Simulation summary

* Ba3GeSe4 (P4/mmm): r2SCAN hole mass (harmonic mean over directions) 0.349 m_e, median energy of the optical transitions 3.664 eV